Simulation summary

CePbNa2Br8 in P2/m
functional: r2SCAN+rVV10
zz component of the Na electric-field-gradient tensor in its principal axis system: 0.58 ×10²¹ V/m²
electric field gradient asymmetry η at the sodium nucleus: 0.18
Na NQCC (absolute value): 1.46 MHz
max. NQR freq. (Na): 0.734 MHz
zz component of the Pb electric-field-gradient tensor in its principal axis system: -31.3 ×10²¹ V/m²
electric field gradient asymmetry η at the lead nucleus: 0.23

Al3RuLa3Ge2 in P-62m
functional: DFT-r2SCAN
zz component of the La electric-field-gradient tensor in its principal axis system: 4.55 ×10²¹ V/m²
electric field gradient asymmetry η at the lanthanum nucleus: 0.72
La NQCC (absolute value): 22.6 MHz
max. NQR freq. (La): 4.59 MHz
zz component of the Ru electric-field-gradient tensor in its principal axis system: -4.29 ×10²¹ V/m²
electric field gradient asymmetry η at the ruthenium nucleus: 0.00

SnAlZr4N2 in P-6m2
functional: DFT-r2SCAN
zz component of the N electric-field-gradient tensor in its principal axis system: -0.12 ×10²¹ V/m²
electric field gradient asymmetry η at the nitrogen nucleus: 0.00
N NQCC (absolute value): 0.059 MHz
max. NQR freq. (N): 0.044 MHz

YCaS2 in P6_3/mmc
functional: DFT-r2SCAN
zz component of the Ca electric-field-gradient tensor in its principal axis system: -0.89 ×10²¹ V/m²
electric field gradient asymmetry η at the calcium nucleus: 0.00
Ca NQCC (absolute value): 0.878 MHz
max. NQR freq. (Ca): 0.188 MHz
zz component of the Y electric-field-gradient tensor in its principal axis system: 0.06 ×10²¹ V/m²
electric field gradient asymmetry η at the yttrium nucleus: 0.00